Computed values

At the vdW-DF-cx level, the (100) surface of KNa2VO4 in I-42m (8.6 Å film) shows an electron affinity of 2.5 eV.